Computed values

CdMgPI (space group P3m1, no. 156), neutral missing phosphorus atom (V_P), biaxial ε∥ = -1%, (0001) plane in the ordered lattice's basis, cell size 36 atoms by PBE -> average outward relaxation of the first-neighbor shell around the defect -0.244 Å, largest displacement of a host atom 0.878 Å
EuCa (space group P-6m2, no. 187) by PBE -> unit cell dimension a 3.885 Å, lattice parameter c 6.466 Å, ρ 3.773 g/cm³, mean nearest-neighbour distance 3.885 Å, minimum nearest-neighbour distance 3.885 Å
PbMgSeTe (space group R3m), neutral Te-on-Pb antisite, 28-atom cell by PBEsol -> computed widest band gap in the vicinity of the Fermi level 0.351 eV, computed energy gap between occupied and unoccupied states 0.351 eV
TiZrSi₄ (space group F222, no. 22) by r2SCAN (remark: doubtful: it includes the strain energy of another functional's geometry) -> enthalpy of formation -0.49 eV per atom
AlAg (space group R-3m, no. 166), (10-11) surface, film 10.2 angstroms in thickness by PET-MAD-S 1.6 (machine-learned potential) -> E_surf 0.98 J m⁻²
GeSiO₄ (space group Cmmm, no. 65), (100) surface, film 12.3 angstroms in thickness by PBEsol -> computed band gap Eg 2.42 eV
willemite-II trisilicon tetranitride, neutral lithium at an interstitial site (Liᵢ), 28-atom host supercell, N-rich regime by r²SCAN+rVV10 (remark: doubtful: it includes the strain energy of another functional's geometry) -> defect formation enthalpy ΔHf 4.75 eV
InGaP2 (space group R3m), Pb substituting for In (site 1 of 2), 1 in 8 by MACE-MPA-0 (machine-learned potential) -> substitution energy 1.36 eV
NiPdFe (space group Imm2, no. 44), (010) surface, film 5.3 angstroms in thickness by LDA -> magnetic moment per atom 1.37 Bohr magnetons per atom
Nb₂LiNaO₆ (space group R3, no. 146) by PBEsol -> average volume per atom 11.3 Å^3/atom
Li2Mg4PtNi (space group R-3m), neutral Mg-on-Pt antisite, 32-atom cell, from the pure elements by MACE-MPA-0 (machine-learned potential) -> defect formation enthalpy ΔHf 2.81 eV
ZrHfBa₂O₆ (space group P4/mmm, no. 123), calcium atom occupying a barium lattice site (Ca_Ba), 1 in every 6 substituted by PW91 (remark: doubtful: it includes the strain energy of another functional's geometry) -> substitution energy 0.80 eV
GeSiCSn (space group Pm, no. 6), boron atom occupying a carbon lattice site (B_C) (next to 3 Si and 1 Sn), 8.33% B doping by r2SCAN -> unit cell dimension a 6.547 Å, cell parameter along the b axis 3.669 Å, lattice parameter c 9.190 Å, average distance from the dopant site to its 4 nearest neighbors 2.134 Å, change in cell volume per atom 0.507 %
2H-aluminum monophosphide, (10-10) surface, film 13.4 angstroms in thickness by optB88-vdW -> computed band gap Eg 1.80 eV [expt.: bulk AlP (zincblende, F-43m): band gap = 2.42 eV (300 K, indirect)]
WMo3S8 (space group Pmm2), As substituting for S (site 4 of 4), 1 in 16 by rev-vdW-DF2 -> substitution energy 2.02 eV
PdPtGeSi (space group Pm, no. 6) by PBEsol -> enthalpy of formation -0.61 eV per atom
β-cobalt metal, neutral carbon at an interstitial site (Cᵢ), 27-site supercell by PBEsol -> largest displacement of a host atom 0.097 Å
pyrite platinum diphosphide, (001) surface, film 11.4 angstroms in thickness by PBEsol -> E_surf 1.67 J m⁻²
TiSiN₂O (space group Cc, no. 9) by MACE-MPA-0 (machine-learned potential) -> B0 78 GPa
γ-molybdenum monocarbide, (11-20) surface, film 7.2 angstroms in thickness by PBEsol -> mean nearest-neighbour distance 2.102 Å, slab thickness between the outermost nuclei 5.597 Å, minimum nearest-neighbour distance 2.020 Å
TiZrN₂ (space group Pmmn, no. 59), (010) surface, film 4.5 angstroms in thickness by PBE -> WF 2.65 eV
In3Al2P2As3 (space group Cm), (010) surface, 8.3 Å film by PBEsol -> E_surf 0.68 J m⁻²
SnHfC₂ (space group Cm, no. 8) by PBEsol (remark: doubtful: it includes the strain energy of another functional's geometry) -> ΔE_mix vs. P63mc SnC and P63mc HfC 250.7 meV per atom
2H delafossite CuGaO₂, (10-10) surface, film 13.1 angstroms in thickness by PBE -> mean nearest-neighbour distance 1.895 Å, slab thickness between the outermost nuclei 12.17 Å, minimum nearest-neighbour distance 1.856 Å
gamma-titanium monoaluminide, (110) surface, film 11.9 angstroms in thickness by PBE -> WF 4.06 eV
tetrapalladium sulfide (space group P-42₁c, no. 114), (001) surface, film 8.3 angstroms in thickness by SevenNet-l3i5 (machine-learned potential) -> E_surf 1.04 J m⁻²
Ga₂SeS (space group P-3m1, no. 164), freestanding sheet, number of layers: 3 by vdW-DF2 (remark: doubtful) -> electron affinity χ 4.33 eV
Cu2InGaSe4 (space group I-42m) by PBEsol -> ΔE_mix vs. P-4m2 CuInSe₂ and P-4m2 CuGaSe₂ -1.661 meV per atom
Sn₈CuAu (space group C222, no. 21) by PBE -> B0 51 GPa
molybdenum monophosphide (space group P3m1, no. 156) by PBE -> unit cell dimension a 3.242 Å, lattice parameter c 3.193 Å
In₂SeS (space group P3m1, no. 156), freestanding sheet, number of layers: 2 by PBE -> electron affinity χ 4.49 eV
CuAu-ordered Ga₂SbAs, neutral copper at an interstitial site (Cuᵢ), 32-site supercell by PBEsol -> largest displacement of a host atom 0.127 Å